Simulation summary

When a single gas-phase pair of neutral Fe and Cd atoms (lowest electronic state found, spin-unrestricted) is calculated with scalar-relativistic r²SCAN, the ⟨S²⟩ at 2.2 Å is 6.14, the ⟨S²⟩ at 2.4 Å is 6.14 and the ⟨S²⟩ at 2.6 Å is 6.07.

When an O atom (of a hydroxyl; neighbours Zn at 2.11 Å (which has 4 O), In at 2.24 Å (5 O), Zn at 2.25 Å (4 O); H at 0.975 Å; 0.98 Å from the defect) at interstitial H (charge +1; as a hydroxyl; nearest metals Zn at 2.4 Å, Zn at 2.4 Å, Ga at 2.7 Å, In at 2.9 Å and Zn at 3.4 Å) in low-density non-crystalline InGaZnO₄ (mass density 4.75 g/cm³) (1 eV broadening, energy scale calibrated to ZnO's measured peak) is calculated with r²SCAN with half a core hole (remark: such values missed their lab check; a learned potential made the glass), the O K-edge XANES onset energy at σ = 0.25 Mb is 533.18 eV, the centre of gravity of the oxygen K-edge X-ray absorption spectrum over 528–548 eV is 539.59 eV, the position of the 1st of 3 absorption peaks at the O K edge is 536.4 eV, the E_peak (O K-edge XAS, 2nd of 3 peaks) is 539.0 eV and the energy of the 3rd of 3 absorption maxima at the oxygen K edge is 540.7 eV.

We ran r²SCAN+rVV10 on Ru_6/ML-WSe₂ (ML = monolayer) (unreacted with the surface) (remark: this method missed its lab check; its magnetic state differs between methods) and found that its energy of the heaped or upright form less the flat-lying form is -2.32 eV.

When HfCl4 adsorbed on a full inhibitor layer of 1,3-dimethylimidazol-2-ylidene (bound by IMe + H* → C5H9N2*; 0.7 per nm²) on amorphous SiO2 with 4.1 OH per nm² (1.45 nm² cell, gas at 10 Pa) is calculated with transition-state theory on ωB97M-V//r²SCAN+rVV10 (remark: not checked against measurements; one patch of a glass that a learned potential made; the slab has a lower form; with estimated vibrations), the log10 θ_eq of the intact molecule at 250 °C, neglecting reactions is 0.0.